Calculated properties

With PBEsol, for the best-conducting or the mean polarisation, we obtain for ordered Mg₀.₅Zn₀.₅Al in Cmcm, no. 63 (wavelength: 532, thickness: 10) a lowest plasmon energy ħω_p (highest-conductivity or averaged polarization) of 13.46 eV.
Calculations on KRh₂P₂ in I4/mmm, no. 139 (wavelength: 633, thickness: 10) with PBEsol, for the best-conducting or the mean polarisation yield a lowest plasmon energy ħω_p (highest-conductivity or averaged polarization) of 14.46 eV.
Calculations on KNiSe₂ in R3̄m, no. 166 with r2SCAN, for the best-conducting or the mean polarisation yield a lowest plasmon energy ħω_p (highest-conductivity or averaged polarization) of 3.10 eV.
With r2SCAN, for the best-conducting or the mean polarisation, we obtain for MgNi2Ga in Fm-3m a lowest plasmon energy ħω_p (highest-conductivity or averaged polarization) of 15.36 eV.
With PBEsol, for the best-conducting or the mean polarisation, we obtain for BaPd₃Pt₂ in P6/mmm, no. 191 (wavelength: 633, thickness: 10) a lowest plasmon energy ħω_p (highest-conductivity or averaged polarization) of 7.05 eV.
With r2SCAN, for the best-conducting or the mean polarisation, we obtain for ThCuSi in P6₃/mmc, no. 194 (remark: above a zero of ε1 at 0.65 eV that is too damped to count) a lowest plasmon energy ħω_p (highest-conductivity or averaged polarization) of 14.78 eV.
With r2SCAN, for the best-conducting or the mean polarisation, we obtain for SrCdC₄ in Fmmm, no. 69 (remark: above a zero of ε1 at 3.66 eV that is too damped to count) a lowest plasmon energy ħω_p (highest-conductivity or averaged polarization) of 7.07 eV.
Calculations on Ra₂Pt in R3̄m, no. 166 (wavelength: 633, thickness: 10) with r2SCAN, for the best-conducting or the mean polarisation yield a lowest plasmon energy ħω_p (highest-conductivity or averaged polarization) of 6.33 eV.